With MACE-MPA-0 (machine-learned potential), we obtain for a neutral As interstitial in In2NAs [P-4m2] (32-atom cell, from the pure elements) a formation energy of 1.13 eV.

With MACE-MPA-0 (machine-learned potential), we obtain for the neutral H_i defect in CdMgO3Zn [Imm2] (pure-element reservoirs, 30-atom supercell) a formation energy of 0.22 eV.

With PET-OMat-S (machine-learned potential), we obtain for the neutral W_Ta defect in MoP3TaW [P3m1] (pure-element reservoirs, 24-atom supercell) a formation energy of 0.96 eV.

Calculations on the neutral V_Se defect in rocksalt PbSe [Fm-3m] (Se-rich case, periodic cell with 32 atoms) with PET-MAD-S 1.6 (machine-learned potential) yield a formation energy of 2.87 eV.